DFT results

Within band alignment in G0W0 (on r²SCAN's bands), the (10-1) surface of Cs2BeI4 (P21/m) (remark: edges about 0.8 eV deeper on a face of like energy) is found to have an ionisation energy of the most stable surface (G₀W₀) of 6.89 eV and a depth of the G0W0 conduction band minimum below the vacuum level at the most stable surface of 0.66 eV.